Calculated properties

Crystal & Symmetry & Case & Theory & Remark & Result \\
\hline
trigonal ordered In$_{0.75}$Ga$_{0.25}$S & P3m1 & Sn$_{\mathrm{In}}$ center (site 1 of 3), 1 of 12 replaced & SevenNet-l3i5+D3(BJ) (machine-learned potential) & - & ΔE$_{sub}$ 0.16 eV \\
rhombohedral Li1 O6 Sb1 Sn1 Ti1 & R3 & - & GGA-PBE & - & highest zone-center phonon frequency of the computed cell 709.4 cm⁻¹ \\
cubic Co1 Si1 V1 & F$\bar{4}$3m & - & MACE-MPA-0 (machine-learned potential) & without LO-TO splitting & highest phonon wavenumber at q = 0 (without LO–TO splitting) 333 cm⁻¹ \\
rhombohedral ordered InTe$_{0.5}$Se$_{0.5}$ & R3m & 2D sheet, 1-layer slab & r2SCAN+D3(BJ) & - & directionally averaged hole effective mass (harmonic mean) 0.239 m_0 \\
orthorhombic Na9 P2 Sb1 & Immm & - & r²SCAN & doubtful: it includes the strain energy of another functional's geometry & mixing energy relative to Na$_{3}$P and Na$_{3}$Sb in the Fm$\bar{3}$m structure 10.58 meV per atom \\
Ta2NbN3 & P-6 & neutral Nb-on-Ta antisite (6-fold site), 36-atom cell, from the pure elements & GGA-PBE & - & defect formation energy 0.02 eV \\
GaAlP2 & P-4m2 & Cd substituting for Ga, 1 in 8 & r2SCAN+D3(BJ)-ATM & doubtful & ΔE$_{sub}$ 1.74 eV \\
CsCl-type MgAu & - & Cu$_{\mathrm{Au}}$ center, 1 of 16 replaced & PET-OMat-S (machine-learned potential) & - & ΔE$_{sub}$ 1.05 eV \\